Simulation summary

H in W with 12 ppm vacancies at 500 °C and −1 GPa / our DFT code (LDA) (remark: positive pressure is hydrostatic tension) / migration barrier height 0.153 eV / trap binding energy (E_B) 1.25 eV / log10 of the apparent solubility constant in mol/(m³ Pa^(1/2)) -1.22 / log10 permeability (mol/m/s/Pa^0.5) -12.96
H in Cu with 100 ppm Ti at 150 °C / PBE / migration barrier height 0.355 eV / trap binding energy (E_B) 0.177 eV
H in Cu containing 50 ppm Sc at 141 °C and −1.5 GPa / our DFT code (LDA) (remark: positive pressure is hydrostatic tension) / migration barrier height 0.418 eV / trap binding energy (E_B) 0.0889 eV / apparent diffusivity (log10 of the value in m²/s) -11.42 / log10 permeability (mol/m/s/Pa^0.5) -14.13
deuterium in palladium containing 1000 ppm vacancies at 180 °C and −1 GPa / our DFT code (LDA) (remark: positive pressure is hydrostatic tension) / migration barrier height 0.306 eV / trap binding energy (E_B) 0.207 eV / apparent diffusivity (log10 of the value in m²/s) -10.48
H in Mo–1000 ppm Sc at 150 °C / VASP (PBEsol) / migration barrier height 0.112 eV / trap binding energy (E_B) 0.278 eV / apparent diffusivity (log10 of the value in m²/s) -9.489
H in Mo–220 ppm Rh at 100 °C / our DFT code (LDA) / migration barrier height 0.117 eV / trap binding energy (E_B) 0.271 eV / apparent diffusivity (log10 of the value in m²/s) -9.141 / log10 of the apparent solubility constant in mol/(m³ Pa^(1/2)) -4.93
H in Ir–200 ppm Rh at 530 °C / PBE / migration barrier height 0.453 eV / trap binding energy (E_B) 0.132 eV